Crystal; Case; Theory; Closest Re···Re contact within the cluster [Å]; d_min(O_surf) [Å]; net atomic charge summed over the cluster, Bader method [e]; ms of the cluster (Hirshfeld, net) [μ_B]; Adhesion energy of the cluster to the support, without cluster relaxation energy (positive = attractive) [eV]
Re_2/hydroxylated α-Al2O3(0001) with 15.3 μ-OH per nm²; lowest heaped or upright form; r²SCAN+rVV10; 2.11; 2.11; 0.01; 0.1; 1.75